| formula | symmetry | theory | remark | energy of mixing from RbCl2F and KCl2F in the P4/mmm structure [meV/atom] |
|---|---|---|---|---|
| KRb₃Cl₈F₄ | I4/mmm | rSCAN | doubtful: it includes the strain energy of another functional's geometry | 0.902 |
| K3RbCl8F4 | I4/mmm | HSE06 | - | 1.349 |